DFT results

Mo4Ti4C3N5 (No. 156), point defect B_N (site 3 of 5), 20% B-doped by MS1 → density of states within about 0.4 eV of the Fermi level 0.556 states/eV per atom
WNbS3Se (No. 156), neutral point defect V_Se (site 1 of 2), calculated in a cell of 48 atoms by GFN1-xTB (tight binding) (remark: doubtful: it relaxed to a cell whose proportions differ from the given one's by over 8%) → density of states within about 0.4 eV of the Fermi level 0.539 states/eV per atom